DFT results

With r2SCAN, we obtain for Au$_2$Zn$_7$ in P$\bar{3}$m1, no. 164 a states at the Fermi level per eV per atom of its element (Au 5d) of 0.041 and a states at the Fermi level per eV per atom of its element (Zn 3d) of 0.005.